DFT results

| compound | space group | method | cell volume per atom [Å3/atom] |
|---|---|---|---|
| Ti3S4Te2 | P-3m1 | r2SCAN+D3(BJ) | 21.6 |